First-principles data

* β-Si3N4(0001) with NH2 and NH coverages of 6.0 and 6.0 nm⁻², band of the symmetric N-H stretch of weakly hydrogen-bonded NH2 bonded to Si (the higher in wavenumber of 2 such; 3 modes per cell) at the reacting site after the step N-H* + MoCl5 → N-MoCl4* + HCl, cell area 1.5 nm²: rev-vdW-DF2 (remark: not checked against measurements; the product may have lower forms) surface-normal component of the infrared intensity per cell 26 km/mol